Calculated properties

Si, substitutional beryllium impurity, net magnetization 1 μB (q = -1), 0 μB (q = -2) | DD-r2SCAN (remark: from an extrapolated curve; such values missed their lab check) | relaxation energy in charge state -1, from the equilibrium geometry of charge state -2: 0.09 eV | HR factor, q = -1, starting at the q = -2 geometry: 3.2
gaseous NiCl2(OH2), name: aquadichloronickel | r2SCAN-D4//ωB97X-D3(BJ) (remark: not checked against measurements) | IE_v: 9.76 eV | first adiabatic ionization energy: 9.95 eV | E(neutral) − E(anion) with both at the neutral equilibrium geometry: 1.89 eV | adiabatic electron affinity EA_ad (anion fragments into a weakly bound complex): 2.33 eV | E(neutral) − E(anion) at the optimised anion geometry (weakly bound fragments): 3.23 eV
amorphous In-Ga-Zn-O (In:Ga:Zn = 2:1:1), 36 In atoms, undefected host, quenched structure no. 1 | HSE06 on r2SCAN geometries (remark: such values missed their lab check, which had only other elements; a learned potential made the glass) | ¹¹⁵In C_Q magnitude averaged over all sites: 212 MHz | average absolute nuclear quadrupole coupling constant (C_Q) of ¹¹⁵In for the 24 sites with 5-fold oxygen coordination: 217 MHz | average absolute nuclear quadrupole coupling constant (C_Q) of ¹¹⁵In for the 11 sites with 6-fold oxygen coordination: 199 MHz
BN [F-43m], vacancy of B next to a vacancy of N, charge +2, spin 1, about C3v symmetry, nucleus: N with 3 B at 1.52 to 1.53 Å, with the most spin, mean of 3 alike | HSE06 | ¹⁴N A-tensor eigenvalue of smallest magnitude: 12.2 MHz | intermediate-magnitude principal value of the ¹⁴N hyperfine tensor: 12.5 MHz | A(¹⁴N) principal value (largest in magnitude): 56.0 MHz | core spin-polarisation contribution to the ¹⁴N Fermi contact term: -14.4 MHz
SiHCH3(ads) → SiCH3(ads) + H(ads) on NiSi(111) with mixed Ni/Si termination | harmonic transition-state theory on r2SCAN+rVV10//rev-vdW-DF2 (remark: the same calculation in rev-vdW-DF2 missed its lab check on barriers; the surface itself rearranges; the saddle is mainly another motion than the bond's breaking) | log10 of the forward rate coefficient in s⁻¹ at 200 °C: 10.7 | log10 of the forward rate coefficient in s⁻¹ at 300 °C: 11.1 | log10 of the forward rate coefficient in s⁻¹ at 400 °C: 11.4 | log10 of the reverse reaction rate per site in s⁻¹ at unit coverages and 300 °C: 1.1
Ta(HCl)(NH)* → Ta(NH)* + HCl* on the N-terminated ε-TaN(10-11) surface | harmonic transition-state theory on rev-vdW-DF2 (remark: this method missed its lab check on barriers; a lower path, on which other bonds change too, may exist; a reactant or product has no intact minimum; further bonds break past the saddle) | log10 of the forward rate coefficient in s⁻¹ at 200 °C: 6.5 | log10 of the forward rate coefficient in s⁻¹ at 300 °C: 7.6 | log10 of the forward rate coefficient in s⁻¹ at 400 °C: 8.5
amorphous In-Ga-Zn-O (In:Ga:Zn = 2:3:1), Ga atom (neighbours O at 1.81, 1.81 and 1.84 Å; nearest metal In at 3.01 Å; 1.91 Å from the defect) with the most spin in its sphere at an O vacancy (charge +1; the missing O was bonded to 2 In and 2 Ga; nearest metals Ga at 1.9 Å, In at 2.0 Å, In at 2.6 Å, Ga at 2.7 Å and Zn at 3.0 Å) | HSE06 on r2SCAN geometries (remark: not checked against measurements; a learned potential made the glass; this method's Ga and In couplings were 30 to 70% too small in two measured radicals; the isotropic part lacks core polarization; this form is never the stable one in HSE06) | a_iso for ⁶⁹Ga: 1122 MHz | gallium-69 principal hyperfine value of least magnitude: 1061 MHz | principal ⁶⁹Ga HFCC (middle in magnitude): 1064 MHz | principal ⁶⁹Ga HFCC (largest in magnitude): 1240 MHz
α-cristobalite SiO2(101) with 4.9 Q3 silanols (single Si-OH) per nm², reaction Zn-O-H* + Hf(NMe2)4 → Zn-O-Hf(NMe2)3* + HNMe2 (next cycle's ligand exchange; following O-H* + ZnMe2 → O-ZnMe* + CH4 and then O-ZnMe* + H2O → O-Zn(OH)* + CH4; the grafted Zn is bonded to one O and one OH of the surface), surface cell area 1.63 nm² | transition-state theory on RPBE//r2SCAN+rVV10 (remark: r2SCAN+rVV10 missed its lab check on barriers; a barrierless path may exist; a lower path may exist; the products lie above the transition state) | log10 k_ads→TS (k in s⁻¹) at 100 °C: 10.2 | log10 k_ads→TS (k in s⁻¹) at 200 °C: 10.8